Calculated properties

Within r2SCAN+rVV10, a surface Si atom (bonded to 3 N, and to Cl of the adsorbate; 0.3 Å below the adsorbate-free surface's top heavy atom; one of 3 alike) beside reacted AlCl3 (split into Al (on N) and 3 × Cl (on Si)) on bare β-Si3N4(0001) (coverage 0.67 per nm²) (remark: the surface is metastable, as it has a lower form; other products may be lower) is found to have a shortest bond length Si-N of 1.70 Å, a longest bond length Si-N of 1.76 Å and a bond length Si-Cl (to the adsorbate) of 2.08 Å.
monoclinic (P21/c) HfO<sub>2</sub> where Al and Si occupy 12.5% and 6.25% of the cation sites and compensating vacancies occupy 3.12% of the O sites (relaxed lattice parameters and positions (zero stress), one Hf<sub>26</sub>Al<sub>4</sub>Si<sub>2</sub>O<sub>62</sub> SQS, no configurational averaging) was studied in r2SCAN+rVV10, where its mean Bader charge of Al equals 2.59 e, its mean Bader charge of Hf equals 2.72 e, its mean Bader charge of Si equals 3.30 e and its mean Bader charge of O equals -1.41 e.
V single atom on pristine GaSe monolayer, free-standing was studied in rev-vdW-DF2 on r2SCAN+rVV10 geometries (remark: the same calculation in r2SCAN+rVV10 missed its lab check), where its binding energy (at its deepest site, against the free atom, positive if bound) equals 2.81 eV.
Within r2SCAN+rVV10//rev-vdW-DF2, the reaction H2* → 2 H* on Mo(110) precovered with 1.1 PhEt per nm² (1.75 nm² cell, PhEt: ethylbenzene) (remark: the same calculation in rev-vdW-DF2 missed its lab check on clean surfaces' barriers; it may split as it lands) is found to have an activation barrier from the adsorbed reactant of 0.03 eV.
Within r2SCAN+rVV10, rutile-structured TiO<sub>2</sub> with 2 scandium substituted for titanium and 1 missing oxygen atom per 8 formula units (most stable structure found, monoclinic Cm, (110) film epitaxially constrained to MoO<sub>2</sub>) (remark: not checked against measurements; for one orientation of the dopants) is found to have a share of O in the valence band edge of 0.97, a share of Ti in the conduction band edge of 0.85 and a share of O in the conduction band edge of 0.12.
Within r2SCAN, substitutional Co on the Ir site at the (111) intrinsic stacking fault in iridium (Ir) (#225) is found to have a magnetic moment of Co (on the site nearest the fault plane) of 2.08 μB and a magnetic moment of Co (far from the fault) of 1.98 μB.
Within LC-ωPBE-D3(BJ)/SMD//B3LYP-D4, the aqueous oxidation of the Ge-Ge bond of Ge(SiH3)2(OH)-GeH3 (a cluster model of SiGe) by peracetic acid (3 additional explicit water molecules, 1 M etchant, single-step oxidation) (remark: this method missed its lab check; B3LYP-D4 and ωB97M-V disagree, so the saddle may be misplaced; ωB97M-V's barriers for Ge and SiGe are far above those from measured etch rates) is found to have a Gibbs energy barrier at 25 °C (largest rise from the reactants or any minimum reached first) of 158.4 kJ/mol and a log10 of the Eyring rate per bond in s⁻¹ (25 °C, 1 mol/L of etchant) of -14.9.
Within ωB97M-V//ωB97X-D3(BJ), the gas-phase dissociative ionization e⁻ + SiMe2I → SiMe2 + I⁺ + 2 e⁻ (remark: not checked against measurements) is found to have a thermochemical threshold energy at 0 K of 12.48 eV.
Within r2SCAN + transition-state theory, vacant O site in amorphous In–Zn oxide (In:Zn = 1:5) (structure 3, 150 atoms per cell) (remark: a learned potential made the glass; not checked against measurements; corrected for the glass's own relaxation; a lower path may be missing) is found to have a log10 of the defect's diffusivity in cm²/s (charge +2, at 100 °C) of -16.2, a log10 of the defect's diffusivity in cm²/s (charge +2, at 200 °C) of -13.1, a log10 of the defect's diffusivity in cm²/s (charge +2, at 300 °C) of -11.1 and a log10 of the defect's diffusivity in cm²/s (charge +2, at 400 °C) of -9.7.
The ligand transfer F* + BCl3 → Cl* + BFCl2, which hands Cl to a top Al atom (originally bonded to 2 O and 2 F) on amorphous Al<sub>2</sub>O<sub>3</sub> (7.2 F nm⁻²) (in-plane supercell area: 1.11 nm2) was studied in RPBE//r2SCAN+rVV10 (remark: r2SCAN+rVV10 missed its lab check on barriers; a barrierless path may exist; a lower path may exist; one patch of a glass that a learned potential made; the surface is metastable, as it has a lower form), where its activation barrier (from the adsorbed state) equals 0.32 eV, its transition-state energy (relative to the separated reactants) equals 0.48 eV, its reverse barrier (from the adsorbed products) equals 0.70 eV and its overall barrier (largest rise from any state to a later one, desorption included) equals 0.48 eV.
H interstitial near the amorphous HfO<sub>2</sub>/amorphous InGa<sub>3</sub>Zn<sub>2</sub>O<sub>8</sub> interface (0.9 Å inside a-InGa<sub>3</sub>Zn<sub>2</sub>O<sub>8</sub> from interface 1, O coordination number 1 (q = +1) and 1 (q = -1)) was studied in HSE06 (remark: one site in one model; a metastable level; the glass itself may hold the carrier; includes a wider rearrangement of the stack; the H stays a proton, with its electrons on the stack's own atoms; this method missed its lab check), where its transition level above valence band of amorphous InGa3Zn2O8 (0/-1) equals 2.80 eV, its transition level below conduction band of amorphous InGa3Zn2O8 (0/-1) equals 0.07 eV, its transition level above valence band of amorphous HfO2 (0/-1) equals 2.26 eV and its transition level below conduction band of amorphous HfO2 (0/-1) equals 3.29 eV.
a vacuum-separated Hf<sub>0.5</sub>Zr<sub>0.5</sub>O<sub>2</sub> (001) slab containing 8 cation planes and constructed from the non-centrosymmetric orthorhombic structure (space group Pca2_1) (polar axis ∥ c, alternating Hf/Zr planes, 2 × (O → 2 F) per face per 26 Å², +/− faces from as-cut P) was studied in PBEsol on r2SCAN+rVV10 geometries (remark: not checked against measurements; the film left that phase as it relaxed, and what it became depends on the search), where its excess energy per surface area (mean of both faces, relative to the crystal and free HF and H2O at 0 K) equals -1.412 J/m², its energy relative to the bulk monoclinic (P21/c) phase and free HF and H2O at 0 K equals -235.5 meV per cation and its vacuum level at the polarization's positive face minus that at its negative face equals 0.00 eV.
Within r2SCAN+rVV10, Pca2_1 Hf<sub>0.5</sub>Zr<sub>0.5</sub>O<sub>2</sub>:(La,Sc) with 3.12% La and 3.12% Sc on the cation sublattice and 1.56% charge-compensating V_O on the O sublattice (σ = 0, Hf<sub>15</sub>Zr<sub>15</sub>LaScO<sub>63</sub> SQS (one configuration), monodomain, direction 1 = longest axis, direction 3 = +P defined from the fluorite structure) (remark: not checked against measurements) is found to have an elastic constant C11 of 375 GPa, an elastic constant C22 of 375 GPa, an elastic constant C33 of 374 GPa, an elastic constant C23 of 121 GPa, an elastic constant C13 of 113 GPa and an elastic constant C12 of 144 GPa.
Within r2SCAN+rVV10//rev-vdW-DF2, the dissociation step *Ir(CH<sub>2</sub>CHCH)(CO)<sub>3</sub> → *Ir(CO)<sub>3</sub> + *CH<sub>2</sub>CHCH on the (110) facet of IrAl terminated by both Al and Ir (remark: this method puts whole depositions too far uphill) is found to have a reaction energy (each species adsorbed separately) of -0.29 eV.
Within CCSD(T)//ωB97X-D3(BJ), the gas-phase ion-pair formation e⁻ + P(iPr)Cl2 → PCl2⁻ + iPr⁺ + e⁻ (remark: not checked against measurements) is found to have a thermochemical threshold energy at 0 K of 8.65 eV.
Within PBEsol ΔSCF on r2SCAN+rVV10 geometries, an F atom (bonded to Si of the surface; one of 2 alike) of reacted XeF2 (split into Xe (with no bond to the surface) and 2 × F (on Si)) on H–Si(110) (one Si–H bond per top-layer atom) (adsorbed at an areal density of 0.80/nm²) (remark: not checked against measurements; other products may be lower) is found to have a core-level F 1s binding-energy shift (relative to F bonded to Xe in gaseous XeF2) of -1.46 eV.
Within RPBE//rev-vdW-DF2, the reaction 3 Mo(CO)6(g) + 2 SiH2Cl2(g) → Mo3Si(s) + SiCl4(g) + 18 CO(g) + 2 H2(g) (remark: this method missed its lab check, putting depositions too far uphill) is found to have an electronic reaction energy of 12.49 eV, a reaction free energy with each gas at 1 bar (200 °C) of 0.87 eV, a reaction free energy with each gas at 1 bar (300 °C) of -1.33 eV and a reaction free energy with each gas at 1 bar (400 °C) of -3.50 eV.
Interstitial Zr in monoclinic ZrO2 (P21/c) (in its lowest form at each charge) was studied in DD-r2SCAN (remark: a doubtful state; not checked against measurements), where its transition level above valence band (+4/+3) equals 3.27 eV, its pressure coefficient of the transition level's height above the valence band (+4/+3) equals -8 meV/GPa and its pressure coefficient of the transition level's depth below the conduction band (+4/+3) equals 10 meV/GPa.
the reaction CN* → C* + N* on Si/Ti-terminated C54-TiSi2(131) (axes a < b < c) was studied in r2SCAN+rVV10//rev-vdW-DF2 (remark: not checked against measurements; the surface itself rearranges), where its reaction energy (each species adsorbed separately) equals -0.65 eV.
A Ga atom (bonded to 5 O; 3.72 Å from the defect) at interstitial H (charge -1; as H on metal; nearest metals Zn at 1.7 Å, In at 1.9 Å, Zn at 2.6 Å, Ga at 2.8 Å and Ga at 3.0 Å) in melt-quenched amorphous InGaZnO<sub>4</sub> (quench rate 270 K/ps) was studied in r2SCAN (remark: not checked against measurements; a learned potential made the glass; usually not the lowest form at this charge; without the cell's charged background, about 0.2 eV higher per unit of positive charge; with the core hole its sign may differ), where its initial-state Ga 1s binding-energy shift (relative to its element's mean in the defect-free film) equals -0.05 eV and its initial-state Ga 1s binding-energy shift (relative to the same atom without the defect) equals 0.01 eV.
aqueous-phase silicon–oxygen bond cleavage by F⁻ in hydrogen silsesquioxane modeled as the SiH<sub>3</sub>–OSiH<sub>3</sub> cluster (extra explicit waters: 3, etchant: 1 M, mechanism: associative) was studied in ωB97M-V/C-PCM//B3LYP-D4 (remark: this method missed its lab check), where its Gibbs energy of the reactant complex relative to the separated reactants (25 °C) equals 43.9 kJ/mol, its Gibbs energy of the intermediate relative to the separated reactants (adduct, 25 °C) equals 16.7 kJ/mol and its Gibbs energy of the product complex relative to the separated reactants (25 °C) equals 33.2 kJ/mol.
Within r2SCAN+rVV10, the reaction Ga(CF3COO)2* + CF3COOH(g) → Ga(CF3COO)3* + H* (on O) at a top Ga atom (originally bonded to 3 O) on clean (010) facet of β-Ga<sub>2</sub>O<sub>3</sub> (in-plane supercell area: 1.37 nm2) (remark: not checked against measurements; a state may be metastable; crowded by its periodic images; the surface is metastable, as it has a lower form) is found to have a reaction energy of the ligand's uptake of -2.10 eV.
Within transition-state theory on HSE06-D3(BJ)//r2SCAN+rVV10, tetrakis(tert-butoxo)hafnium adsorbed on a full inhibitor layer of butylphosphonic acid (bound by BuPO3H2 + OH* → PC4H10O3* + H2O; 3.3 per nm²) on amorphous HfO<sub>2</sub> with 6.7 OH per 100 Å² of surface (1.19 nm² periodic slab model) (remark: not checked against measurements; crowded by its periodic images; one patch of a glass that a learned potential made; with estimated vibrations) is found to have a Arrhenius activation energy of molecular desorption (250 °C) of 0.90 eV, a log10 of the rate constant of molecular desorption in s⁻¹ (150 °C) of 10.1 and a log10 of the rate constant of molecular desorption in s⁻¹ (250 °C) of 12.2.
Within PBE0-D3(BJ)//ωB97X-D3(BJ), the gas-phase dissociative ionization e⁻ + Sn(vinyl) → Sn⁺ + C2H3 + 2 e⁻ (remark: not checked against measurements) is found to have a thermochemical threshold energy at 0 K of 9.76 eV.